Calculated properties

r2SCAN gives WRhPt in Imm2 an unscreened Drude ħω_p of 6.45 eV, a lowest principal unscreened plasma frequency of 4.11 eV, a solar absorptance αs (opaque) of 36 %, a visible light transmission (VLT) through a 10 nm film of 11 %, a spectral width of the indefinite-permittivity range of 0.00 eV and an average interband contribution to Im(ε) in the 800–2500 nm range of 30.
r2SCAN gives AlZn₅La₆ in Cmmm, #65 an unscreened Drude ħω_p of 3.49 eV, a lowest bulk plasmon energy of 11.80 eV, a −ε′/ε″ (633 nm) of 0.20, a solar absorptance αs (opaque) of 38 %, a visible light transmission (VLT) through a 10 nm film of 20 % and a spectral width of the indefinite-permittivity range of 0.00 eV.
r2SCAN gives Ga₄ZrHf₂ in I4/mmm, #139 an unscreened Drude ħω_p of 4.30 eV, a lowest principal unscreened plasma frequency of 3.79 eV, a lowest bulk plasmon energy of 16.40 eV, a solar absorptance αs (opaque) of 48 %, a visible light transmission (VLT) through a 10 nm film of 24 % and a spectral width of the indefinite-permittivity range of 0.00 eV.
r2SCAN gives Ga₂Pt₅Ca in Immm, #71 an unscreened Drude ħω_p of 4.76 eV, a lowest principal unscreened plasma frequency of 3.57 eV, a solar absorptance αs (opaque) of 40 %, a visible light transmission (VLT) through a 10 nm film of 18 %, a spectral width of the indefinite-permittivity range of 0.00 eV and an average interband contribution to Im(ε) in the 800–2500 nm range of 29.